Calculated properties

| Formula | Symmetry | Theory | Cell volume per atom [A^3/atom] |
|---|---|---|---|
| ordered AlSb<sub>0.25</sub>As<sub>0.75</sub> | P-43m | GFN1-xTB (tight binding) | 23 |